Formula; System; Theory; Remark; Dipolar hyperfine parameter T for ⁶¹Ni (A∥ = A_iso + 2T) [MHz]
periclase (MgO); Ni_Mg center, charge -1, spin 1/2, about D2h symmetry, nucleus: Ni with 6 O at 2.15 to 2.26 Å, part of the defect and with the most spin; HSE; "transition-metal guests' couplings missed their lab check; the orbital term is left out, and may be large"; -93.6